{"formula": "wurtzite GaN", "sg": "P63mc", "case": "F on N's site next to interstitial F, charge +1", "xc": "r2SCAN", "remark": "such values missed their lab check", "nitrogen 1s initial-state core-level shift (CLS) in binding energy with respect to the pristine crystal, for the one atom with the highest value among 3 inequivalent types 3.3 Å from the center of the defect [eV]": 0.65, "N 1s initial-state CLS (binding-energy scale, perfect-crystal reference) of one atom at a distance of 3.4 Å from the defect centre [eV]": 0.23}
{"formula": "beta-trisilicon tetranitride", "case": "B_{Si}–C_{N}, net charge 0, on the nitrogen lattice site with 3 N–Si bonds of 1.73 Å", "xc": "r2SCAN", "remark": "such values missed their lab check", "N 1s initial-state CLS (binding-energy scale, perfect-crystal reference) of one atom at a distance of 1.9 Å from the defect centre [eV]": -0.52, "N 1s initial-state CLS (binding-energy scale, perfect-crystal reference) of one atom at a distance of 2.0 Å from the defect centre [eV]": -0.54, "N 1s initial-state CLS (binding-energy scale, perfect-crystal reference) of one atom at a distance of 2.2 Å from the defect centre [eV]": -0.31, "N 1s initial-state CLS (binding-energy scale, perfect-crystal reference) of one atom at a distance of 2.3 Å from the defect centre [eV]": 2.42, "N 1s initial-state CLS (binding-energy scale, perfect-crystal reference) of one atom at a distance of 3.0 Å from the defect centre [eV]": -0.22, "N 1s initial-state CLS (binding-energy scale, perfect-crystal reference) of one atom at a distance of 3.2 Å from the defect centre [eV]": -0.12}